Simulation summary

Crystal & Space group & Functional & Result \\
\hline
Tl3(CO3)F & P6_3/m, #176 & DFT (r2SCAN) & n(Tl 6s) per atom summed over filled states 1.8; centre of gravity of the occupied Tl 6s states with respect to the top of the valence band -2.80 eV; n(Tl 6p) per atom summed over filled states 0.6; centre of gravity of the occupied Tl 6p states with respect to the top of the valence band -3.12 eV; n(C 2p) per atom summed over filled states 1.4; centre of gravity of the occupied C 2p states with respect to the top of the valence band -5.75 eV \\
BaCa2Mg2Ga2 & R-3m, #166 & DFT (r2SCAN) & unscreened Drude plasma frequency ħω_p 1.96 eV; lowest of the three principal unscreened plasma energies 1.75 eV; lowest-energy plasmon 10.31 eV; absorptance averaged over the solar spectrum in the opaque limit 50 %; T_lum (film thickness 10 nm) 27 %; spectral width of the hyperbolic regime 0.00 eV \\